Calculations on RhIrZn4Ge2 (P-6m2) with r²SCAN yield a B0 of 145 GPa.
Calculations on Ba2Pd4BiAs3 (P-4m2) with r²SCAN yield an electric field gradient (EFG) Vzz at barium nuclei of 2.25 ×10²¹ V/m², a quadrupole asymmetry parameter for barium of 0.21, a magnitude of e²qQ/h at the Ba site of 12.8 MHz, a frequency of the uppermost Ba NQR line of 6.47 MHz, an electric field gradient (EFG) Vzz at bismuth nuclei of -63.9 ×10²¹ V/m² and a quadrupole asymmetry parameter for bismuth of 0.00.
With r²SCAN, we obtain for NdAu2In4 (Pnma, orthorhombic) a Nd 5d projected DOS at the Fermi level (states/eV per Nd atom) of 0.59, an Au 5d projected DOS at the Fermi level (states/eV per Au atom) of 0.058, an In 5s projected DOS at the Fermi level (states/eV per In atom) of 0.061 and an In 5p projected DOS at the Fermi level (states/eV per In atom) of 0.20.
With r2SCAN+rVV10, we obtain for BiIn3Se6 (P21/m, monoclinic) a per-atom electron population of the occupied Bi(6s) states of 1.9, a bismuth 6s band centre (filled states only, valence band top at zero) of -10.08 eV, a per-atom electron population of the occupied Bi(6p) states of 2.3, a per-atom electron population of the occupied In(5s) states of 1.0, an indium 5s band centre (filled states only, valence band top at zero) of -5.54 eV and a per-atom electron population of the occupied In(5p) states of 1.6.
Calculations on SrLaAgTeSe2 (Cmcm, orthorhombic) with r2SCAN+rVV10 yield an energy separation between the two highest valence bands of 0.04 eV.
With r2SCAN shifted to the HSE06 gap, we obtain for CaAgIrF6 (P-31c, trigonal) a direct absorption onset at α = 1 μm⁻¹ of 4.20 eV, a calculated optical absorption onset relative to Eg of 0.29 eV, a direct absorption onset at α = 10 μm⁻¹ of 5.43 eV, a direct optical absorption coefficient α at λ = 589 nm of 0.00 per μm and a theoretical maximum power conversion efficiency of a 0.5 μm thick solar cell from direct absorption of 0.0 %.
With r²SCAN, we obtain for Mg3CrN3 (P63/mmc) a magnitude of e²qQ/h at the Cr site of 26.2 MHz, a frequency of the uppermost Cr NQR line of 14.0 MHz, an electric field gradient (EFG) Vzz at nitrogen nuclei of 3.74 ×10²¹ V/m², a quadrupole asymmetry parameter for nitrogen of 0.04, a magnitude of e²qQ/h at the N site of 1.85 MHz and a frequency of the uppermost N NQR line of 1.41 MHz.
With r2SCAN+rVV10, we obtain for K3IrCl6 (P21/c, monoclinic) an effective mass of electrons of 2.10 m₀.